We ran AM05 on α-GeTe [R3m] and found that its computed smallest valence-to-conduction band gap at the same k-point is 0.537 eV. We ran PBEsol0 on wurtzite aluminium nitride [P6_3mc] (+2.4% axial strain in the [1-100] direction) and found that its computed smallest valence-to-conduction band gap at the same k-point is 6.020 eV. Experiment gives unstrained AlN (hexagonal, P63mc) a band gap of 6.28 eV (0 K). We ran vdW-DF-cx on InAlNSb [R3m] and found that its V/N is 22.0 Å³ per atom. We ran GGA-PBEsol on LuHf2B6 [R-3m] and found that its volumetric mass density is 10.95 g/cm3, its mean NN distance is 2.049 angstrom, its cell parameter a is 5.462 angstrom, its lattice constant c is 10.51 angstrom, its average distance d_avg from Lu to the 12 nearest atoms is 2.530 angstrom and its average distance d_avg from Hf to the 12 nearest atoms is 2.525 angstrom.